rev-vdW-DF2 run on the reaction Ti(NH)F* + H* → Ti(NH)* + HF* on N/Ti-terminated TiN(100) (remark: freeing the products takes more than this barrier; a reactant or product has no intact minimum) finished: titanium-fluorine distance in the activated complex (bond being broken) = 3.70 Å, F–H distance in the transition state, forming bond = 1.00 Å, imaginary frequency of the transition state (magnitude, rigid slab) = 69 cm-1, q_ads(TS), net Bader charge = -0.03 e, ZPE correction to the forward barrier = 0.05 eV